Compound  Case  Theory  Remark  Result
a-InGaZnO4 obtained at a quenching rate of 3 K ps⁻¹  O atom (neighbours Ga at 1.89 Å (which has 5 O), Ga at 2.04 Å (5 O), Zn at 2.10 Å (4 O), In at 2.23 Å (6 O)), defect-free, quenched sample 3, 1 eV broadening, energy scale calibrated to ZnO's measured peak  r2SCAN with half a core hole  not checked against measurements; a learned potential made the glass  oxygen K-edge photoabsorption cross section at peak 1 of 3 1.21 Mb; O K-edge absorption cross section at the 2nd of 3 peaks 1.03 Mb; oxygen K-edge X-ray absorption cross section at peak 3 of 3 0.80 Mb
tBuNH2 adsorbed on bare NiAl(110)  coverage 1.08 per nm², intact  r2SCAN+rVV10  -  q_ads (Bader, net) -0.09 e; adsorption-induced work function change -1.32 eV